DFT results

Formula & Space group & System & Functional & Remark & Result \\
\hline
B$_5$AlN$_6$ & R3 & -1% uniaxial strain along [0001] & PET-MAD-S 1.6 (machine-learned potential) & - & volume per atom 6.5 Å³/atom \\
Cs2RbAsBr6 & Fm-3m & +1.5% biaxial strain in the (001) plane & r2SCAN & - & average electron effective mass 0.54 m₀ \\
AlInNSb & P3m1 & - & vdW-DF & - & electronic density of states near the Fermi level (within about 0.2 eV) 0.215 states/eV per atom \\
Ti$_5$HfC$_2$N$_2$ & C2 & - & MACE-MPA-0 (machine-learned potential) & without LO-TO splitting & ω$_{max}$(Γ) 601 cm⁻¹ \\
Ti$_2$PbSrO$_6$ & Pmm2 & +3.6% uniaxial strain along [010] & PBE & doubtful & directional harmonic mean hole mass ⟨1/m$_h$*⟩⁻¹ 1.458 m₀; uniaxial stress (tension positive) 2.513 GPa \\
Mo$_2$W & I4/mmm & - & AM05 & - & electronic density of states near the Fermi level (within about 0.2 eV) 0.572 states/eV per atom \\
NaK$_2$AsCl$_6$ & Fm$\bar{3}$m & - & PBE+rVV10L & - & directional harmonic mean hole mass ⟨1/m$_h$*⟩⁻¹ 2.272 m₀ \\
MgZn7S6Se2 & P3m1 & -3% biaxial strain in the (0001) plane & HSE06 & - & calculated direct gap E$_g$,dir 2.670 eV \\
CuCo & P$\bar{6}$m2 & - & PET-OMat-S (machine-learned potential) & - & G$_{VRH}$ 65.24 GPa; VRH Young's modulus 173.7 GPa; C$_{11}$ 289.8 GPa; C$_{12}$ 159.3 GPa; C$_{13}$ 88.38 GPa; C$_{33}$ 294.8 GPa \\
HgCd$_7$Se$_8$ & P3m1 & - & Stillinger-Weber (force field) & without LO-TO splitting & ω$_{max}$(Γ) 259 cm⁻¹ \\
Al$_4$Y$_3$N$_7$ & C2/m & - & PBE & doubtful: it includes the strain energy of another functional's geometry & E$_f$ -1.29 eV/atom \\
Ga$_3$InSe$_3$S & P3m1 & +1% uniaxial strain along [0001] & LDA & - & calculated VBM–CBM gap 0.84 eV \\